Computed values

r2SCAN+DMFT at 600 K with a fixed double counting gives MnFeB2 (space group Pmc21) (double counting: fixed, bands: r2scan, kelvin: 600) a proportion of states on the magnetic ions at the poorer edge of the DMFT band gap, defined as 0 if the gap is absent or set by a broad band of 0.00 %.

r2SCAN meta-GGA gives Sr2BN2Cl (space group Pnma, #62) a bulk elastic modulus of 57 GPa.

r2SCAN meta-GGA predicts that ZrNiSi (space group Pnma, #62) has a net magnetization of 0.0 μ_B/atom.

r2SCAN meta-GGA gives Nb2Fe3Si (space group P63/mmc, #194) an atomic volume of 13 Å3/atom.

PBEsol+DMFT at 600 K with a fixed double counting gives Ni3InSn2 (space group P6/mmm, #191) a proportion of states on the magnetic ions at the poorer edge of the DMFT band gap, defined as 0 if the gap is absent or set by a broad band of 0.00 %.

HSE06 hybrid DFT gives anti-K2NiF4-type Ca4Sb2O a theoretical direct gap E_g^dir of 1.84 eV.

r2SCAN+U predicts that momoiite (Mn3V2Si3O12) has a shear modulus of elasticity of 63 GPa and a Young's modulus of elasticity of 167 GPa.

r2SCAN+rVV10 gives ScAsTe (space group P4/nmm, #129) a shear modulus of elasticity of 41 GPa and a Young's modulus of elasticity of 105 GPa.